r2SCAN+rVV10 gives the reaction Ge-Se + HF → Ge-F + H-Se of one molecule with one Ge-Se bond in a-GeSe2 (transition state for attack on a representative 2.37 Å Ge–Se bond, attacked Ge coordinated by 4 Se, leaving Se by 2 Ge at 98° to that bond) (remark: a learned potential made the glass; the highest of 2 saddles) a Bader charge of the attacked Ge of 1.24 e, a Bader charge of the leaving Se of -0.34 e, a Bader charge of the molecule's F of -0.72 e and a Bader charge of the transferred H of 0.28 e. r2SCAN+rVV10 gives the reaction Ge-Ge + HF → Ge-F + H-Ge of one molecule with one Ge-Ge bond in a-GeSe (with the molecule sitting beside a chosen 2.53 Å Ge–Ge bond, before reaction, whose attacked Ge is bonded to 2 Se and 2 Ge and whose leaving Ge is bonded to 2 Se and 2 Ge at 95°, 108° and 139° to it) (remark: a learned potential made the glass) a Bader charge of the attacked Ge of 0.60 e, a Bader charge of the leaving Ge of 0.55 e, a Bader charge of the molecule's F of -0.82 e and a Bader charge of the transferred H of 0.70 e.